Calculated properties

the gas-phase protolysis Ta(CH3)3Cl2 + CH3SH → Ta(CH3S)(CH3)3Cl + HCl; PBE0-D3(BJ)//ωB97X-D3(BJ) (remark: the same calculation in ωB97M-V missed its lab check on activation energies); enthalpic barrier at 298 K from infinitely separated reactants along the singlet reaction path: 64.6 kJ/mol